the gas-phase abstraction Ru(cod)(CO)3 + Cl → Ru(cyclo[CH2CH2CHCHCH2CHCHCH])(CO)3 + HCl (cod: 1,5-cyclooctadiene) was studied in ωB97X-D3(BJ), where its Hirshfeld charge on the Ru in the first product equals 0.29 e, its Cl-H distance (new bond in the second product) equals 1.28 Å, its Cl-H Mayer bond order (new bond in the second product) equals 0.99 and its Hirshfeld charge on the Cl in the second product equals -0.13 e.
Within ωB97X-D3(BJ), the gas-phase abstraction Ru(CH2CHCHCH2)(PhEt) + NH2 → Ru(cyclo[C(CH2CH2)CHCHCHCHCH])(CH2CHCHCH2) + NH3 (PhEt: ethylbenzene) is found to have a Hirshfeld charge on the Ru in the first product of 0.32 e, a N-H distance (new bond in the second product) of 1.01 Å, a N-H Mayer bond order (new bond in the second product) of 1.00 and a Hirshfeld charge on the N in the second product of -0.33 e.